DFT results

Q: What does r²SCAN give for an O atom (bonded to 1 In and 3 Zn; 3.45 Å from the defect) at an O vacancy (charge +2; the missing O was bonded to 3 Zn; nearest metals Zn at 2.1 Å, Zn at 2.2 Å, Zn at 2.8 Å, Zn at 2.8 Å and Zn at 3.2 Å) in amorphous In-Zn oxide (In:Zn = 1:2) (remark: not checked against measurements; a learned potential made the glass; without the cell's charged background, about 0.2 eV higher per unit of positive charge; with the core hole its sign may differ)?
A: The ΔE_B(O 1s, initial state) with respect to the pristine-film O average is 0.27 eV and the initial-state oxygen 1s core-electron binding energy minus that of the same atom without the defect is -0.03 eV.

Task: estimate the r²SCAN result for an O atom (bonded to 4 In; 3.22 Å from the defect) at an O vacancy (charge +2; the missing O was bonded to 3 In; nearest metals In at 2.0 Å, In at 2.1 Å, In at 2.2 Å, In at 3.4 Å and In at 3.6 Å) in amorphous-phase In2O3 (remark: not checked against measurements; a learned potential made the glass; without the cell's charged background, about 0.2 eV higher per unit of positive charge; with the core hole its sign may differ).
Answer: ΔE_B(O 1s, initial state) with respect to the pristine-film O average 0.10 eV and initial-state oxygen 1s core-electron binding energy minus that of the same atom without the defect 0.04 eV

Task: estimate the r²SCAN result for an O atom (bonded to 2 Ga and 1 Zn; 3.47 Å from the defect) at an O vacancy holding one H (charge +1; as H on metal; the missing O was bonded to 2 Ga and 1 Zn; nearest metals Zn at 1.7 Å, Ga at 1.8 Å, Ga at 3.1 Å, Ga at 3.3 Å and Ga at 3.3 Å) in amorphous oxide of Ga and Zn in the atomic ratio 2:1 (remark: not checked against measurements; a learned potential made the glass; without the cell's charged background, about 0.2 eV higher per unit of positive charge; with the core hole its sign may differ).
Answer: ΔE_B(O 1s, initial state) with respect to the pristine-film O average -0.29 eV and initial-state oxygen 1s core-electron binding energy minus that of the same atom without the defect -0.28 eV

Task: estimate the r²SCAN result for an O atom (bonded to 1 Ga and 3 Zn; 3.92 Å from the defect) at interstitial H (charge -1; as a hydroxyl; nearest metals Zn at 2.5 Å, Zn at 2.6 Å, Zn at 2.7 Å, Zn at 2.8 Å and Zn at 2.9 Å) in amorphous Ga-Zn oxide (Ga:Zn = 1:5) (remark: not checked against measurements; a learned potential made the glass; metals trap two of the electrons, and in HSE06 such forms are almost never as stable as charge +1; includes a lasting rearrangement of the glass; without the cell's charged background, about 0.2 eV higher per unit of positive charge; with the core hole its sign may differ).
Answer: ΔE_B(O 1s, initial state) with respect to the pristine-film O average -0.28 eV and initial-state oxygen 1s core-electron binding energy minus that of the same atom without the defect -0.19 eV

Q: What does r²SCAN give for an O atom (bonded to 1 In and 2 Ga; 3.13 Å from the defect) at an O vacancy holding two H (charge +2; as one H on metal and a hydroxyl; the missing O was bonded to 1 In and 2 Ga; nearest metals Ga at 1.9 Å, Ga at 2.2 Å, In at 2.8 Å, In at 3.4 Å and In at 3.5 Å) in amorphous InGaZnO_x (In/Ga/Zn molar ratio 3/1/1) (remark: not checked against measurements; a learned potential made the glass; without the cell's charged background, about 0.2 eV higher per unit of positive charge; with the core hole its sign may differ)?
A: The ΔE_B(O 1s, initial state) with respect to the pristine-film O average is 0.34 eV and the initial-state oxygen 1s core-electron binding energy minus that of the same atom without the defect is 0.09 eV.

Task: estimate the r²SCAN result for an O atom (bonded to 3 In; 3.17 Å from the defect) at an O vacancy holding one H (charge +1; as H on metal; the missing O was bonded to 3 In and 1 Ga; nearest metals In at 2.0 Å, In at 2.1 Å, Ga at 2.1 Å, In at 2.7 Å and Ga at 3.7 Å) in amorphous oxide of In and Ga in the atomic ratio 3:1 (remark: not checked against measurements; a learned potential made the glass; without the cell's charged background, about 0.2 eV higher per unit of positive charge; with the core hole its sign may differ).
Answer: ΔE_B(O 1s, initial state) with respect to the pristine-film O average -0.20 eV and initial-state oxygen 1s core-electron binding energy minus that of the same atom without the defect 0.08 eV

Q: What does r²SCAN give for an O atom (bonded to 1 In and 2 Ga; 2.78 Å from the defect) at an O vacancy (charge 0; the missing O was bonded to 1 In and 2 Ga; nearest metals Ga at 1.4 Å, In at 1.7 Å, Ga at 2.6 Å, Ga at 3.5 Å and Ga at 3.5 Å) in amorphous oxide of In and Ga in the atomic ratio 1:5 (remark: not checked against measurements; a learned potential made the glass; includes a lasting rearrangement of the glass; with the core hole its sign may differ)?
A: The ΔE_B(O 1s, initial state) with respect to the pristine-film O average is 0.58 eV and the initial-state oxygen 1s core-electron binding energy minus that of the same atom without the defect is 0.44 eV.

Task: estimate the r²SCAN result for an O atom (bonded to 1 In, 2 Ga and 1 Zn; to 1 In, 1 Ga and 1 Zn without the defect; 3.33 Å from the defect) at interstitial H (charge -1; as a hydroxyl; nearest metals Ga at 2.3 Å, Ga at 2.3 Å, Zn at 2.8 Å, Zn at 3.0 Å and In at 3.0 Å) in amorphous InGaZnO_x (In/Ga/Zn molar ratio 1/2/1) (remark: not checked against measurements; a learned potential made the glass; metals trap two of the electrons, and in HSE06 such forms are almost never as stable as charge +1; includes a lasting rearrangement of the glass; without the cell's charged background, about 0.2 eV higher per unit of positive charge; with the core hole its sign may differ).
Answer: ΔE_B(O 1s, initial state) with respect to the pristine-film O average -0.29 eV and initial-state oxygen 1s core-electron binding energy minus that of the same atom without the defect -0.27 eV

Q: What does r²SCAN give for an O atom (bonded to 2 In and 2 Zn; 3.37 Å from the defect) at an O vacancy holding two H (charge 0; as one H on metal and a hydroxyl; the missing O was bonded to 2 In and 1 Ga; nearest metals Ga at 1.9 Å, In at 2.3 Å, In at 2.5 Å, Zn at 3.2 Å and Zn at 3.8 Å) in amorphous In-Ga-Zn oxide (In:Ga:Zn = 5:1:6) (remark: not checked against measurements; a learned potential made the glass; it may ionize in a larger cell; with the core hole its sign may differ)?
A: The ΔE_B(O 1s, initial state) with respect to the pristine-film O average is 0.30 eV and the initial-state oxygen 1s core-electron binding energy minus that of the same atom without the defect is 0.03 eV.

Q: What does r²SCAN give for an O atom (bonded to 3 Ga; 2.07 Å from the defect) at an O vacancy (charge +2; the missing O was bonded to 3 Ga; nearest metals Ga at 1.7 Å, Ga at 2.0 Å, Ga at 2.8 Å, Ga at 3.3 Å and Ga at 3.3 Å) in amorphous Ga2O3 (remark: not checked against measurements; a learned potential made the glass; includes a lasting rearrangement of the glass; without the cell's charged background, about 0.2 eV higher per unit of positive charge; with the core hole its sign may differ)?
A: The ΔE_B(O 1s, initial state) with respect to the pristine-film O average is 0.18 eV and the initial-state oxygen 1s core-electron binding energy minus that of the same atom without the defect is 0.38 eV.

Q: What does r²SCAN give for an O atom (bonded to 1 In, 2 Ga and 1 Zn; 3.32 Å from the defect) at an O vacancy (charge +2; the missing O was bonded to 2 In, 1 Ga and 1 Zn; nearest metals In at 2.5 Å, Zn at 2.5 Å, In at 2.6 Å, Ga at 3.1 Å and Ga at 3.1 Å) in amorphous In-Ga-Zn oxide (In:Ga:Zn = 3:2:1) (remark: not checked against measurements; a learned potential made the glass; without the cell's charged background, about 0.2 eV higher per unit of positive charge; with the core hole its sign may differ)?
A: The ΔE_B(O 1s, initial state) with respect to the pristine-film O average is 0.03 eV and the initial-state oxygen 1s core-electron binding energy minus that of the same atom without the defect is -0.05 eV.

Task: estimate the r²SCAN result for an O atom (bonded to 3 In and 1 Ga; 2.78 Å from the defect) at an O vacancy (charge 0; the missing O was bonded to 1 In and 2 Ga; nearest metals Ga at 1.5 Å, In at 2.1 Å, Ga at 2.1 Å, In at 3.0 Å and In at 3.5 Å) in amorphous In-Ga oxide (In:Ga = 2:1) (remark: not checked against measurements; a learned potential made the glass; with the core hole its sign may differ).
Answer: ΔE_B(O 1s, initial state) with respect to the pristine-film O average 0.07 eV and initial-state oxygen 1s core-electron binding energy minus that of the same atom without the defect 0.00 eV

Task: estimate the r²SCAN result for an O atom (of a hydroxyl; neighbours Zn at 2.02 Å (which has 5 O), In at 2.19 Å (6 O), In at 2.56 Å (5 O); H at 0.981 Å; 0.98 Å from the defect) at two interstitial H from a split H2 (charge 0; as one H on metal and a hydroxyl; the metals nearest to either H are In at 1.7 Å, Zn at 2.5 Å, Ga at 2.6 Å, In at 2.6 Å and Ga at 3.0 Å) in amorphous InGaZnO_x (In/Ga/Zn molar ratio 2/1/1) (remark: not checked against measurements; a learned potential made the glass; the structure isn't a minimum in HSE06; with the core hole its sign may differ).
Answer: ΔE_B(O 1s, initial state) with respect to the pristine-film O average 0.81 eV and initial-state oxygen 1s core-electron binding energy minus that of the same atom without the defect 1.17 eV

Q: What does r²SCAN give for an O atom (bonded to 2 In and 2 Zn; 2.64 Å from the defect) at an O vacancy with one H 3.6 Å away (charge -1; as H on metal; the missing O was bonded to 1 In and 3 Zn; the metals nearest to the vacant site are In at 2.0 Å, Zn at 2.1 Å, In at 2.4 Å, In at 2.6 Å and Zn at 3.1 Å) in amorphous oxide of In and Zn in the atomic ratio 1:1 (remark: not checked against measurements; a learned potential made the glass; it may ionize in a larger cell; metals trap two of the electrons, and in HSE06 such forms are almost never as stable as charge +1; without the cell's charged background, about 0.2 eV higher per unit of positive charge; with the core hole its sign may differ)?
A: The ΔE_B(O 1s, initial state) with respect to the pristine-film O average is -0.07 eV and the initial-state oxygen 1s core-electron binding energy minus that of the same atom without the defect is 0.19 eV.

Task: estimate the r²SCAN result for an O atom (bonded to 1 In and 2 Zn; 3.83 Å from the defect) at an O vacancy with one H 2.3 Å away (charge -1; as H on metal; the missing O was bonded to 2 In and 1 Zn; the metals nearest to the vacant site are In at 1.6 Å, In at 1.8 Å, Zn at 2.3 Å, Zn at 2.8 Å and Zn at 3.3 Å) in amorphous In-Ga-Zn oxide (In:Ga:Zn = 2:1:2) (remark: not checked against measurements; a learned potential made the glass; metals trap two of the electrons, and in HSE06 such forms are almost never as stable as charge +1; without the cell's charged background, about 0.2 eV higher per unit of positive charge; with the core hole its sign may differ).
Answer: ΔE_B(O 1s, initial state) with respect to the pristine-film O average -0.72 eV and initial-state oxygen 1s core-electron binding energy minus that of the same atom without the defect -0.22 eV

Q: What does r²SCAN give for an O atom (bonded to 4 In; to 3 In without the defect; 3.60 Å from the defect) at interstitial H (charge +1; as a hydroxyl; nearest metals In at 2.6 Å, In at 2.6 Å, In at 2.7 Å, In at 2.7 Å and In at 2.8 Å) in amorphous InGaZnO_x (In/Ga/Zn molar ratio 5/1/3) (remark: not checked against measurements; a learned potential made the glass; without the cell's charged background, about 0.2 eV higher per unit of positive charge; with the core hole its sign may differ)?
A: The ΔE_B(O 1s, initial state) with respect to the pristine-film O average is 0.02 eV and the initial-state oxygen 1s core-electron binding energy minus that of the same atom without the defect is 0.60 eV.